{"formula": "aqueous [Au(C3H4N2)2(H2O)2]³⁺", "case": "square planar, singlet, ligand bound by 2 ring N, protonated at ring N ×2; ligand, in any protonation state: imidazole", "xc": "B3LYP-D4/C-PCM with no outer waters", "highest harmonic wavenumber [cm-1]": 3722}
{"formula": "[Bi(HSO₄)(H₂O)₇]²⁺ in aqueous solution", "case": "dodecahedral, singlet, ligand bound by 1 sulfuryl O, protonated at sulfuryl O; ligand, in any protonation state: sulfate", "xc": "B3LYP-D4/C-PCM with no outer waters", "highest harmonic wavenumber [cm-1]": 3812}
{"formula": "[Ba(C₂H₆O₇P₂)(H₂O)₇] species in an aqueous medium", "case": "tricapped trigonal prismatic, singlet, ligand bound by 2 phosphoryl O, protonated at alcohol O and phosphoryl O ×2; ligand, in any protonation state: 1-hydroxyethane-1,1-diphosphonate", "xc": "B3LYP-D4/C-PCM with no outer waters", "highest harmonic wavenumber [cm-1]": 3849}
{"formula": "[Ir(CH₃N₅)(OH)(H₂O)₄]²⁺ in aqueous solution", "case": "octahedral, singlet, ligand bound by 1 ring N, protonated at ring N; ligand, in any protonation state: 5-aminotetrazolate", "xc": "B3LYP-D4/C-PCM with no outer waters", "highest harmonic wavenumber [cm-1]": 3768}
{"formula": "aqueous [Mn(H3SiO4)(H2O)5]²⁺", "case": "octahedral, quintet, ligand bound by 1 O, protonated at O ×3; ligand, in any protonation state: silicate", "xc": "B3LYP-D4/C-PCM with no outer waters", "highest harmonic wavenumber [cm-1]": 3817}
{"formula": "[Ni(C₁₀H₁₂N₂O₈)(OH)]³⁻ trianion in the aqueous phase", "case": "octahedral, triplet, ligand bound by 2 amine N and 3 carboxyl O; ligand, in any protonation state: ethylenediaminetetraacetate", "xc": "B3LYP-D4/C-PCM with no outer waters", "highest harmonic wavenumber [cm-1]": 3814}